Simulation summary

HSE06 run on 4H-silicon carbide (space group P63mc, hexagonal), Be-Mg pair (Be_Si–Mg_Si), minimum-energy configuration at every charge state (remark: the spin is unsure; not checked against measurements) finished: formation enthalpy change ΔHf of the defect (q = -2, EF = E_VBM) at -1.5% hydrostatic volumetric strain = 118 meV, formation enthalpy change ΔHf of the defect (q = -2, EF = E_VBM) at +1.5% hydrostatic volumetric strain = -129 meV, change in defect formation energy at -2% biaxial strain in the (001) plane for charge state -2, with the Fermi level at the VBM = -147 meV, formation energy at -1% strain under [100] uniaxial stress relative to the unstrained crystal, charge state -2, energetically most favourable orientation, Fermi level at the valence band maximum = -262 meV, formation energy at +1% strain under [100] uniaxial stress relative to the unstrained crystal, charge state -2, energetically most favourable orientation, Fermi level at the valence band maximum = -186 meV